DFT results

MgAs2O6 in #162 was studied in vdW-DF-C09, where its computed Eg equals 2.33 eV.